{"formula": "β-Si3N4(0001) with 6.0 NH2 and 6.0 NH per nm²", "case": "band of the scissor of NH2 bonded to Si (3 modes per cell) at the reacting site after the step N-H* + SiMe3(NMe2) → N-SiMe2(NMe2)* + CH4, 1.5 nm² cell", "xc": "rev-vdW-DF2", "remark": "such values missed their lab check in r2SCAN+rVV10; the product may have lower forms", "harmonic wavenumber (intensity-weighted mean) [cm-1]": 1480}
{"formula": "amorphous SiO2 with 4.1 Si-CH3 per nm²", "case": "band of the antisymmetric C-H stretch of CH3 bonded to Si (11 modes per cell), in-plane cell area of 1.5 nm²", "xc": "r2SCAN+rVV10", "remark": "such values missed their lab check in r2SCAN+rVV10; one small patch, and a learned potential made the glass", "harmonic wavenumber (intensity-weighted mean) [cm-1]": 3134, "anharmonic wavenumber (Morse estimate) [cm-1]": 3009, "harmonic wavenumber with D in place of H [cm-1]": 2317}
{"formula": "fully passivated Si(100)-2×1 with one OH on each dimer atom along one side of the row and one H on each along the other", "case": "band of the rock of CH3 bonded to Si (mixed with the antisymmetric Si-C stretch of CH3 bonded to Si; the 2nd highest in wavenumber of 3 such; 2 modes per cell) at the reacting site after the step O-H* + SiMe3(NMe2) → O-SiMe3* + HNMe2, in-plane cell area of 1.2 nm²", "xc": "rev-vdW-DF2", "remark": "the product may have lower forms", "harmonic wavenumber (intensity-weighted mean) [cm-1]": 744}
{"formula": "hydroxylated m-HfO2(-111) with 2.3 terminal and 2.3 bridging OH groups per nm²", "case": "band of the Hf-O stretch of OH bonded to two Hf (mixed with the skeletal bend at Hf bonded to three Br and three O; one mode per cell) at the reacting site after the step O-H* + HfBr4 → O-HfBr3* + HBr, in-plane cell area of 1.3 nm²", "xc": "rev-vdW-DF2", "remark": "such values missed their lab check in r2SCAN+rVV10; the product may have lower forms; less sure, as it couples to atoms that were held", "harmonic wavenumber [cm-1]": 420}